formula & system & method & remark & theoretical mean energy of the second-lowest majority-spin impurity band in the gap (above the valence band edge) [eV] & theoretical bottom of the second-lowest majority-spin impurity band in the gap (above the valence band edge) [eV] & theoretical top of the second-lowest majority-spin impurity band in the gap (above the valence band edge) [eV] & filling of the second-lowest majority-spin impurity band in the gap [%] & share on Re of the second-lowest majority-spin impurity band in the gap [%] & share on Re's neighbors of the second-lowest majority-spin impurity band in the gap [%] \\
\hline
Re-substituted β-Ga$_2$O$_3$ (C2/m, Re on Ga sites, Re/(Re+Ga) = 8.33 at.%, 3.2×10²¹ cm⁻³) & ordered array of neutral impurities, 6 nearest-neighbor O, pure host's r2SCAN lattice, spin-orbit coupling neglected & HSE06 on r²SCAN geometries & not checked against measurements & 3.29 & 3.12 & 3.40 & 100 & 82 & 9 \\